Within DLPNO-CCSD(T)/CBS//B3LYP-D4 plus ωB97M-V/SMD solvation, the aqueous cleavage of the Si-Br bond of Si(SiH3)3-Br (a cluster model of silicon after a halogen's etch) by F⁻ (1 further explicit water, etchant at 1 mol/L, associative path) (remark: this method missed its lab check; the change with temperature is unreliable; rough, as its top isn't a saddle; with so few waters the barrier may be far off) is found to have a log10 of the Eyring rate per bond in s⁻¹ (80 °C, 1 mol/L of etchant) of 7.6. the NH3-promoted aqueous-phase hydrolysis of the Si-Ge linkage in the SiH3-GeH3 cluster representing SiGe (3 more waters included explicitly, 1 mol dm⁻³ etchant, proceeds directly with no adduct) was studied in r2SCAN-D4/SMD//B3LYP-D4 (remark: this method missed its lab check; the change with temperature is unreliable; ωB97M-V's barriers for Ge and SiGe are far above those from measured etch rates), where its log10 of the Eyring rate per bond in s⁻¹ (80 °C, 1 mol/L of etchant) equals 2.2.